HSE06-D3(BJ)//r²SCAN+rVV10 with a CCSD(T) cluster correction gives the reaction O-Si(SiCl3)Cl2* + NH3 → O-SiCl2(NH2)* + SiHCl3 (co-reactant's ligand exchange; following O-H* + Si2Cl6 → O-Si(SiCl3)Cl2* + HCl; the grafted Si is bonded to one O of the surface; SiCl3 = trichlorosilyl) on (101) surface of α-cristobalite SiO2 with 4.9 Q³ silanols per nm² (cell area 1.63 nm²) (remark: r2SCAN+rVV10 missed its lab check on barriers) an E(TS) − E(adsorbed reactants) of 1.15 eV, a TS energy relative to isolated reactants of 0.58 eV and a back-reaction barrier from the surface-bound products of 1.69 eV.